DFT results

## ScPO₄ (scandium orthophosphate) (space group I-4), biaxial ε_∥ = +1.6%, (001) plane
DFT (PBE) results
min. optical phonon freq. at Γ (imag. as negative): 39.93 cm^-1

## AgReS₄ (space group I4₁/amd)
DFT (PBE) results
min. optical phonon freq. at Γ (imag. as negative): -42.38 cm^-1

## InAlBN₃ (space group Cm)
PET-OMAD-S+D3(BJ) (machine-learned potential) results
min. optical phonon freq. at Γ (imag. as negative): 167.8 cm^-1

## ZrSiTe (zirconium silicon telluride) (space group P4/nmm), biaxial ε_∥ = -0.5%, (100) plane
PET-OMat-S+D3(BJ) (machine-learned potential) results
min. optical phonon freq. at Γ (imag. as negative): 104.3 cm^-1